Computed values

r2SCAN+rVV10 run on H-covered Ge(001)-2×1, reaction GeH2(g) + H* → GeH3* (insertion in a surface bond) at a surface Sn atom next to Ge, 2.56 nm² supercell finished: zero-point correction to E_ads before reaction = 0.09 eV, difference in zero-point energy between the product and the separated reactants (product minus reactants) = 0.16 eV
r2SCAN+rVV10 run on (0001) surface of LaF3, ligand transfer F* + BCl3 → Cl* + BFCl2, which hands Cl to a top La atom (originally bonded to 9 F; already with 2 Cl in place of as many F), 1.33 nm² supercell (remark: other bonds change too) finished: ΔZPE of adsorption before reaction = 0.04 eV, ΔE_ZPE for the reaction, from isolated reactants to isolated products = 0.03 eV
r2SCAN+rVV10 run on α-cristobalite SiO2(101) with 4.9 single silanols per nm², reaction O-InMe2* + MeNH2 → O-InMe(NHMe)* + CH4 (co-reactant's ligand exchange; following O-H* + InMe3 → O-InMe2* + CH4; the grafted In is bonded to one O and one OH of the surface), 1.63 nm² cell (remark: includes a rearrangement of the surface) finished: zero-point correction to the adsorption energy of the unreacted molecule = 0.04 eV
r2SCAN+rVV10 run on Ge(100)(2×1) with two H atoms per dimer (one on each Ge), etch step (*Ge)2(*GeH)GeBr + Br2(g) → (*Ge)2GeBr2 + *GeHBr (Br2 breaking the Ge-Ge dimer bond), cell area 1.28 nm² finished: ΔZPE for reactant adsorption = 0.01 eV, ΔE_ZPE for forming the product from the separated reactants = 0.03 eV
r2SCAN+rVV10 run on Si(100)-(2×1) passivated with one Cl per dimer atom (two per dimer), etch step Cl(g) → Cl (on its neighbour Si), with none of the surface's bonds parted (the first reaction of Cl• near the C-Si back bond of (*Si)2(*SiCl)CCl; C in place of the reacting Si atom), 1.18 nm² supercell (remark: without the halogen atom's spin-orbit coupling) finished: ΔZPE of adsorption before reaction = 0.01 eV
r2SCAN+rVV10 run on hydroxylated bixbyite In2O3(111) with 3.4 bridging OH/nm², reaction O-InMe(dmp)* + H2O → O-In(OH)(dmp)* + CH4 (co-reactant's ligand exchange; following O-H* + InMe2(dmp) → O-InMe(dmp)* + CH4; the grafted In is bonded to one O and one OH of the surface; dmp = 3-dimethylaminopropyl), 1.78 nm² supercell finished: zero-point correction to E_ads before reaction = 0.12 eV, change in zero-point energy from the separated reactants to the separated products = -0.01 eV